Simulation summary

Heusler AlTaCo2 was studied in DFT-r2SCAN, where its net spin moment equals 0.50 μB per atom. When it is measured, the saturation moment per atom is 0.375 μB (L2_1). Within DFT-r2SCAN, GaCo2Sm2 (space group Immm) (remark: 4f moments left out) is found to have a net spin moment of 0.49 μB per atom. rock salt CaSe was studied in DFT-r2SCAN, where its net spin moment equals 0.00 μB per atom. Within DFT-r2SCAN, GaAg2LaGe (space group P4/nmm) is found to have a net spin moment of 0.00 μB per atom. BaGe7P12 (space group R-3) was studied in DFT-r2SCAN, where its net spin moment equals 0.00 μB per atom. Within r2SCAN+rVV10, zinc blende MgTe is found to have a net spin moment of 0.00 μB per atom. PaN (space group Fm-3m) was studied in DFT-PBEsol, where its net spin moment equals 0.00 μB per atom. Within DFT-r2SCAN, RbBi2 (space group Fd-3m) is found to have a net spin moment of 0.00 μB per atom. Within DFT-r2SCAN, BiSr3O6 (space group R-3) is found to have a net spin moment of 0.10 μB per atom. Within DFT-r2SCAN, Zr2ScN3 (space group Immm) is found to have a net spin moment of 0.00 μB per atom. RhFeS4 (space group P21/c) was studied in DFT-r2SCAN, where its net spin moment equals 0.14 μB per atom. Within DFT-HSE06, Ga2SiTe (space group P-4m2) is found to have a net spin moment of 0.00 μB per atom. GaPr2 (space group Pnma) was studied in DFT-r2SCAN (remark: 4f moments left out), where its net spin moment equals 0.00 μB per atom. TlPd4As3 (space group Imm2) was studied in DFT-r2SCAN, where its net spin moment equals 0.00 μB per atom. ordered Ga0.75Al0.25P (space group I-42m) was studied in DFT-HSE06, where its net spin moment equals 0.00 μB per atom. MnNiLiO4 (space group Imma) was studied in DFT-HSE06, where its net spin moment equals 0.57 μB per atom. Within DFT-r2SCAN, Mg2TeO5 (space group C2/c) is found to have a net spin moment of 0.00 μB per atom. Na6Cu9P8O32 (space group P-1) was studied in r2SCAN+U (remark: the magnetic order is undecided), where its net spin moment equals 0.02 μB per atom. Within r2SCAN+rVV10, (C4H6O4)(CH4ON2) (space group C2/c) is found to have a net spin moment of 0.00 μB per atom. Within DFT-r2SCAN, ZnZr2As (space group P21/m) is found to have a net spin moment of 0.00 μB per atom. Within DFT-r2SCAN, Sc2BaO4 (space group C2/c) is found to have a net spin moment of 0.00 μB per atom. Within DFT-r2SCAN, RuLa2 (space group Pnma) is found to have a net spin moment of 0.00 μB per atom. BiNi5La12 (space group Immm) was studied in DFT-r2SCAN, where its net spin moment equals 0.00 μB per atom. Within DFT-r2SCAN, Zn4TcZr5 (space group P4/mmm) is found to have a net spin moment of 0.00 μB per atom. Within r2SCAN+rVV10, Bi3InSe6 (space group Pm) is found to have a net spin moment of 0.00 μB per atom. RhRu7 (space group P-6m2) was studied in DFT-r2SCAN, where its net spin moment equals 0.00 μB per atom. InCo2Ge (space group Fm-3m) was studied in DFT-r2SCAN, where its net spin moment equals 0.42 μB per atom. BaRb2Cl6 (space group P-1) was studied in r2SCAN+rVV10, where its net spin moment equals 0.00 μB per atom. AlCdCuS3 (space group Cm) was studied in DFT-r2SCAN, where its net spin moment equals 0.00 μB per atom. OsNdI (space group P-3m1) was studied in vdW-DF-cx (remark: 4f moments left out), where its net spin moment equals 0.00 μB per atom. Within DFT-PBEsol, Ga2GeSe (space group I-42d) is found to have a net spin moment of 0.00 μB per atom. BaTeS3 (space group Pnma) was studied in DFT-r2SCAN, where its net spin moment equals 0.00 μB per atom.